With r²SCAN, we obtain for the [1-10](112) symmetric tilt grain boundary in C11b-type WSi2 a site-to-nucleus distance of the largest interstitial site of 2.30 Å.

Calculations on F interstitial defect in a low-density amorphous InGaZnO4 network (4.75 g cm⁻³) (site of a threefold-coordinated fluoride anion at charge -1, F–Zn distances of 1.96, 2.15 and 2.27 Å, Fermi energy at the conduction band edge, with respect to ½F2) with HISS (remark: a learned potential made the glass; not checked against measurements; one site in one model) yield a formation energy in charge state -1 of -4.09 eV.

Calculations on CH3CH2CH2 on the Si-terminated (021) facet of TiSi2 in the C49 structure (axis convention a < c < b) with rev-vdW-DF2 (remark: this method missed its lab check) yield a formation energy (reference species: CH4(g), H2(g)) of 0.94 eV.

With HSE06 on r²SCAN+rVV10 geometries, we obtain for a freestanding (110)-oriented cubic fluorite CeO2 (Fm-3m) film 5 cation layers thick (unpassivated) (remark: not checked against measurements; the k-mesh can miss a band edge) an ionisation energy (mean of both faces) of 5.57 eV, a depth of the conduction band minimum below the vacuum level, averaged over both faces of 2.58 eV and a calculated band gap (counting any surface states) of 2.99 eV.

Calculations on the wet-etch step in which HCl(aq) cleaves the Ga-O bond of Ga(OH)2(H2O)-OIn(OH)2(H2O) (a cluster standing in for IGZO, ITO or another oxide of In, Ga, Zn or Sn) (1 M pre-complexed etchant, +3 explicit H2O, new metal-ligand bond forms first) with ωB97M-V/SMD//B3LYP-D4 (remark: this method missed its lab check; the vibrations don't confirm a saddle; includes the metal's uptake of water; the metal may hold too few waters; forms with a further bridge, which can be much lower, were left out) yield a Gibbs free energy of the first transition state (Ga-Cl bond formation) relative to the separated reactants at 25 °C of -72.6 kJ mol⁻¹.

With r²SCAN+rVV10, we obtain for Br2/Si(100)-p(2×2), clean surface with buckled dimers (coverage 0.85 per nm², reacted: split into 2 × Br (on Si), 1 Br-Br bond opened) a Bader net charge of the original adsorbate of -1.38 e and a vacuum level shift upon adsorption of 0.20 eV.

With a collision-limit estimate on r²SCAN-D4//PBE0-D3(BJ), we obtain for the gas-phase reaction GeMe3(OCH2CF3) → GeMe3 + OCH2CF3 (remark: not checked against measurements) a log10 of the upper limit to the high-pressure-limit rate constant (s⁻¹) at 200 °C of -22.3, a log10 of the upper limit to the high-pressure-limit rate constant (s⁻¹) at 300 °C of -15.0 and a log10 of the upper limit to the high-pressure-limit rate constant (s⁻¹) at 400 °C of -9.8.

With HSE, we obtain for tetragonal (P42/nmc) HfO2 with Sr on 6.25% of the cation sites and compensating vacancies on 3.12% of the O sites, with the dopants filling adjacent cation planes in turn, normal to the polar phase's b axis (stress-free, Hf30Sr2O62 cell) (remark: not checked against measurements; the tetragonal cell is distorted, and is tetragonal only on average) a mean electronic dielectric constant of 4.35.

Calculations on one Re atom on free-standing monolayer 1H-MoS2 with O in place of one S of the upper face with HSE06+rVV10 on r²SCAN+rVV10 geometries (remark: not checked against measurements; a trap on the path costs more to leave; from below, a trap on the path costs more to leave) yield an E_b(top→bottom) through the sheet, referenced to the landing site of 1.05 eV and a penetration barrier from below, relative to the landing site of 0.81 eV.

Calculations on P on Si's site next to interstitial H in α-quartz SiO2 (P3221) (charge 0, C1 symmetry) with r²SCAN yield a d(P–H) at the defect of 1.402 Å and a total spin moment m_spin of 0 μB.

With HSE06 on r²SCAN geometries, we obtain for a Ga atom (neighbours O at 1.86, 1.86, 1.89 and 1.99 Å; nearest metal Ga at 3.05 Å; 3.23 Å from the defect) at an O vacancy (charge +1; the missing O was bonded to 3 Ga; nearest metals Ga at 1.6 Å, Ga at 1.9 Å, Ga at 2.1 Å, Zn at 3.2 Å and Ga at 3.2 Å) in a-Ga-Zn-O (cation ratio Ga:Zn = 2:1) (remark: not checked against measurements; a learned potential made the glass; this method's Ga and In couplings were 30 to 70% too small in two measured radicals; the isotropic part lacks core polarization; this form is never the stable one in HSE06) an isotropic component of the ⁶⁹Ga hyperfine coupling tensor of 56.5 MHz, a smallest-magnitude principal value of the ⁶⁹Ga hyperfine tensor of 53.5 MHz, a ⁶⁹Ga HFC tensor principal value of intermediate magnitude of 54.1 MHz and a ⁶⁹Ga hyperfine tensor eigenvalue of greatest magnitude of 61.9 MHz.

Calculations on the C–O complex (C_N–O_i) in beta-Si3N4 (No. 176) (most stable geometry for each charge state) with HSE (remark: the supercell may bias an open shell's anisotropy; not checked against measurements) yield a lowest principal value of the force dipole tensor at defect charge q = 0 (positive when it dilates the crystal) of 5.1 eV, an intermediate principal elastic dipole component, charge 0 (sign convention: positive = expansive) of 7.3 eV and a largest principal value of the elastic dipole tensor in charge state 0 (positive for lattice expansion) of 11.4 eV.

With CCSD(T)//ωB97X-D3(BJ), we obtain for gaseous BMe2(NSi2H6) (name: (disilylamino)dimethylborane) an IE_v of 10.15 eV.

Calculations on an O atom (bonded to C, and to Hf of the surface; one of 2 alike) of intact adsorbed CO2 on hydroxylated monoclinic HfO2(-111) surface (2.3 terminal OH/nm², 2.3 bridging OH/nm²) (0.76 nm⁻² coverage) with HSE06 ΔSCF on r²SCAN+rVV10 geometries (remark: its lab check passed, but had no case like this; at best metastable, as a reacted form is lower) yield an O 1s core-electron binding energy (CEBE) from the adsorbate-free substrate's vacuum level on a scale anchored to one measured line of 537.00 eV and a XPS chemical shift of O 1s from the substrate component of 1.80 eV.

Calculations on interstitial oxygen in amorphous indium gallium zinc oxide (In:Ga:Zn = 3:1:2) (site forming a peroxide in charge state 0, one O bonded to Zn (2.16 Å) and two In (2.21 and 2.40 Å), the other to two In (2.12 and 2.25 Å)) with HSE06 (relaxed in HSE06) (remark: a learned potential made the glass; not checked against measurements, and a related check on crystals missed; the RPA puts such levels lower in energy; one site in one model; includes a lasting rearrangement of the glass) yield a (0/2−) transition level below the conduction band of 0.90 eV.

Calculations on the vacancy–H complex (V_Al–H_i) in alpha-Al2O3 (charge -1, spin 1/2, about C1 symmetry, nucleus: Al with 6 O at 1.84 to 1.99 Å, 1.87 Å from the atom with the most spin) with HSE (remark: the isotropic part lacks core polarization) yield an isotropic component of the aluminum-27 hyperfine interaction of -19.4 MHz and an axial part b of the aluminum-27 hyperfine interaction (A∥ = A_iso + 2b) of 1.30 MHz.

With RPBE, we obtain for a single adatom of Cu on Co(0001) with one quarter of its top-layer sites taken by In (remark: the added element's arrangement is assumed) a minimum adatom–Co distance in the ground-state adsorption geometry of 2.46 Å, a height above the topmost atom of the clean surface at the most stable adsorption site of 0.96 Å, a Bader charge at the lowest-energy site of -0.09 e and a magnitude of the adatom's Hirshfeld magnetic moment (spin only) at the lowest-energy site of 0.03 μB.

Calculations on F on O's site next to a vacancy of Sn in rutile SnO2 (P42/mnm) (charge -3, atom: F with 2 Sn at 2.04 to 2.08 Å, part of the defect) with r²SCAN yield a net Bader charge on F in the ground state of -0.76 e.

With r²SCAN+rVV10//rev-vdW-DF2, we obtain for the surface reaction NH2N_ads → NH2_ads + N_ads on single-crystal Mo(111) (remark: the same calculation in rev-vdW-DF2 missed its lab check) a transition-state energy relative to the adsorbed reactant of 0.34 eV.

With LAK on r²SCAN geometries, we obtain for a Ga atom (bonded to 5 O; 3.82 Å from the defect) at an O vacancy holding one H (charge -1; as H on metal; the missing O was bonded to 1 In and 2 Ga; nearest metals Ga at 1.9 Å, Ga at 2.1 Å, In at 2.2 Å, In at 3.5 Å and Ga at 3.7 Å) in a-In-Ga-O (cation ratio In:Ga = 1:1) (remark: such values missed their lab check; a learned potential made the glass; metals trap two of the electrons, and in HSE06 such forms are almost never as stable as charge +1) a quadrupole interaction constant C_Q of the ⁷¹Ga nucleus of 7.7 MHz.

Calculations on an O atom (bonded to 4 In; 3.67 Å from the defect) at an O vacancy (charge 0; the missing O was bonded to 2 In and 2 Zn; nearest metals In at 2.1 Å, Zn at 2.1 Å, Zn at 2.6 Å, In at 3.2 Å and In at 3.5 Å) in amorphous phase of In-Ga-Zn-O with 4:2:3 cation stoichiometry with r²SCAN (remark: such values missed their lab check; a learned potential made the glass; it may ionize in a larger cell; includes a lasting rearrangement of the glass) yield a ¹⁷O quadrupolar coupling constant C_Q of 3.32 MHz and a quadrupole asymmetry parameter η of 0.19.

Calculations on an O atom (bonded to 1 In and 3 Zn; 2.92 Å from the defect) at an O vacancy holding one H (charge +1; as H on metal; the missing O was bonded to 2 In and 2 Zn; nearest metals In at 2.1 Å, Zn at 2.2 Å, Zn at 2.6 Å, In at 2.6 Å and Zn at 3.3 Å) in amorphous In-Zn oxide (In:Zn = 2:1) with r²SCAN (remark: such values missed their lab check; a learned potential made the glass) yield a ¹⁷O quadrupolar coupling constant C_Q of -1.68 MHz and a quadrupole asymmetry parameter η of 0.59.

Calculations on an O atom (bonded to 2 Si at 1.60 to 1.68 Å with an angle of 147°; 2.6 Å from the defect's centre; at the Si0.75Ge0.25/SiO2 interface at the channel's upper face) at interstitial H (charge +1; 0.9 Å into the Si0.75Ge0.25 from the Si0.75Ge0.25/SiO2 interface at the channel's upper face) in a stack of HfO2 with an interfacial layer of SiO2 on Si0.75Ge0.25(001) strained to match silicon with r²SCAN ΔSCF on HSE06 geometries (remark: atoms' shifts narrowly missed their lab check; one small model of the interface; the alloy is an ordered stand-in) yield a ΔBE of O 1s (reference: mean line inside the a-SiO2 on top of the channel, defect absent) of -0.07 eV.

Calculations on an interstitial As atom (As_i) in zinc-blende AlP (No. 216) with G₀W₀@r²SCAN + r²SCAN relaxation energies (remark: a lower state may be missing; the guest may have taken a host atom's site; an unsure finite-size correction; not converged with the cell's size; not checked against measurements) yield a (3+/1+) transition level above the valence band of 0.54 eV.